We ran LDA on VNbC$_2$ [P$\bar{6}$m2, hexagonal] (at p = 5 GPa) and found that its average DOS within approximately ±0.2 eV of the Fermi level is 0.912 states/eV per atom, its ⟨v$_F$⟩ is 2.757 10⁵ m/s and its maximum site-projected spin moment is 0.001 μ_B. When TiSnS$_3$Se [P3m1, trigonal] is calculated with PBE+D3(BJ), the average DOS within approximately ±0.2 eV of the Fermi level is 0.337 states/eV per atom.